Simulation summary

Q: What does r²SCAN+rVV10 give for C<sub>12</sub>H<sub>12</sub>N<sub>2</sub>O<sub>3</sub>S (P-1)?
A: The mean C Bader volume is 9.6 Å³, the mean H Bader volume is 6.3 Å³, the mean O Bader volume is 15.4 Å³, the mean N Bader volume is 11.4 Å³ and the mean S Bader volume is 25.6 Å³.

Task: estimate the r²SCAN shifted to the HSE06 gap result for Ba<sub>2</sub>PN<sub>3</sub> (Cmcm).
Answer: calculated optical absorption onset relative to E<sub>g</sub> 0.26 eV, threshold energy for direct absorption of 10 per micrometer 3.46 eV, direct-transition absorption coefficient α(589 nm) 0.00 per μm and ideal PCE at 0.5 μm absorber thickness (direct transitions only) 6.4 %

Task: estimate the r²SCAN result for MgZrAgIn (Pmmm).
Answer: mean ε2 over 800–2500 nm (interband only, no Drude term) 24

Task: estimate the r²SCAN + SOC result for K<sub>3</sub>SnSe<sub>3</sub> (P2<sub>1</sub>/c).
Answer: r2SCAN+SOC band gap 2.10 eV

Q: What does HSE06 give for NH<sub>4</sub>MnBr<sub>3</sub> (P6<sub>3</sub>)?
A: The largest unsigned sphere-projected magnetic moment among manganese sites is 4.54 Bohr magnetons.

Task: estimate the r²SCAN result for HfTaCu<sub>2</sub>Ge<sub>4</sub> (P4mm).
Answer: optical dielectric constant (real part, 633 nm) 2.2 and dielectric loss factor ε″ at 633 nm wavelength 29

Task: estimate the r²SCAN+rVV10 result for BaGdI<sub>4</sub> (C2/c).
Answer: Gd spin moment magnitude (with SOC) 7.16 Bohr magnetons

Q: What does r²SCAN + SOC give for Ca<sub>3</sub>GeSi<sub>2</sub>O<sub>9</sub> (P-1)?
A: The valence-band spin-splitting energy is 0.00 meV, the VB spin-splitting coefficient α is 0.00 eV Å, the conduction-band spin splitting is 0.00 meV and the k-linear conduction-band spin-splitting coefficient is 0.00 eV Å.